First-principles data

| formula | symmetry | system | method | elastic strain energy [meV per atom] | ⟨σ∥⟩ (tension positive) [GPa] |
|---|---|---|---|---|---|
| InGaMgO4 | R3m | -1.6% biaxial strain in the (0001) plane | DFT-r2SCAN | 5.835 | -5.060 |